First-principles data

At the r²SCAN+U level, Sr2NiNbO6 (C2/m, monoclinic) shows a plasma frequency of 2.69 eV, a rms Fermi velocity of 4.95 ×10⁵ m/s, a resistivity times mean free path of 34.5 ×10⁻¹⁶ Ω m² and a spin polarisation of current of 100 %.
According to r²SCAN+rVV10, gallium bismuthide (P4/nmm, tetragonal) has a plasma frequency of 3.76 eV, a rms Fermi velocity of 7.04 ×10⁵ m/s, a resistivity times mean free path of 26.3 ×10⁻¹⁶ Ω m², a lowest plasma frequency of 3.12 eV, a highest plasma frequency of 4.05 eV and a resistivity times mean free path along best axis of 23.5 ×10⁻¹⁶ Ω m².
At the r2SCAN meta-GGA level, Sr2Rh2Ge (C2/c, monoclinic) shows a plasma frequency of 2.52 eV, a rms Fermi velocity of 3.02 ×10⁵ m/s, a resistivity times mean free path of 25.7 ×10⁻¹⁶ Ω m², a lowest plasma frequency of 1.73 eV, a highest plasma frequency of 3.36 eV and a resistivity times mean free path along best axis of 15.8 ×10⁻¹⁶ Ω m².
According to r2SCAN meta-GGA, Ni2PtSi2 (P4/mbm) has a plasma frequency of 2.75 eV, a rms Fermi velocity of 5.17 ×10⁵ m/s, a resistivity times mean free path of 35.6 ×10⁻¹⁶ Ω m², a lowest plasma frequency of 2.62 eV, a highest plasma frequency of 2.81 eV and a resistivity times mean free path along best axis of 34.4 ×10⁻¹⁶ Ω m².